Simulation summary

1. Tl₂MnTi₂S₆ [#12]: r²SCAN electron effective mass mn* (density of states) 2.1 mₑ, conduction band effective density of states Nc at 300 K 7.7e+19 per cm³, ΔE to next CB (same spin) 0.02 eV, opposite-spin CB edge relative to the overall CB minimum 0.01 eV, hole effective mass 0.73 mₑ, density-of-states mass md* for holes 1.1 mₑ
2. K₆NiCl₈ [#225]: r2SCAN+U+rVV10 electron effective mass mn* (density of states) 5.5 mₑ, conduction band effective density of states Nc at 300 K 3.2e+20 per cm³, ΔE to next CB (same spin) 0.00 eV, opposite-spin CB edge relative to the overall CB minimum 1.23 eV, hole effective mass 19 mₑ, density-of-states mass md* for holes 11 mₑ
3. BaAl₂Si₂O₈ [#14]: r²SCAN electron effective mass mn* (density of states) 0.48 mₑ, conduction band effective density of states Nc at 300 K 8.3e+18 per cm³, splitting between the lowest and second-lowest conduction bands 1.34 eV, hole effective mass 32 mₑ, density-of-states mass md* for holes 19 mₑ, effective density of states in the valence band at 300 K 2.1e+21 per cm³
4. La8MgHf4O20 [Pm]: r²SCAN electron effective mass mn* (density of states) 6.2 mₑ, conduction band effective density of states Nc at 300 K 3.8e+20 per cm³, splitting between the lowest and second-lowest conduction bands 0.10 eV, hole effective mass 4.2 mₑ, density-of-states mass md* for holes 5.2 mₑ, effective density of states in the valence band at 300 K 3e+20 per cm³
5. Cs₂GeI₂Br₂ [#139]: r2SCAN+rVV10 electron effective mass mn* (density of states) 1.1 mₑ, conduction band effective density of states Nc at 300 K 2.9e+19 per cm³, splitting between the lowest and second-lowest conduction bands 0.00 eV, hole effective mass 0.12 mₑ, density-of-states mass md* for holes 0.50 mₑ, effective density of states in the valence band at 300 K 8.8e+18 per cm³
6. LiCr2PaO8 [I-4m2]: r²SCAN electron effective mass mn* (density of states) 16 mₑ, conduction band effective density of states Nc at 300 K 1.6e+21 per cm³, ΔE to next CB (same spin) 0.00 eV, hole effective mass 8.8 mₑ, density-of-states mass md* for holes 6.2 mₑ, effective density of states in the valence band at 300 K 3.9e+20 per cm³
7. K₃AcSb₂O₆ [#164]: r²SCAN electron effective mass mn* (density of states) 1.4 mₑ, conduction band effective density of states Nc at 300 K 4e+19 per cm³, splitting between the lowest and second-lowest conduction bands 1.03 eV, hole effective mass 2.0 mₑ, density-of-states mass md* for holes 5.5 mₑ, effective density of states in the valence band at 300 K 3.2e+20 per cm³
8. Na₂InSn₂Cl₇ [#44]: r2SCAN+rVV10 electron effective mass mn* (density of states) 1.4 mₑ, conduction band effective density of states Nc at 300 K 4e+19 per cm³, splitting between the lowest and second-lowest conduction bands 0.13 eV, hole effective mass 0.48 mₑ, density-of-states mass md* for holes 1.1 mₑ, effective density of states in the valence band at 300 K 2.9e+19 per cm³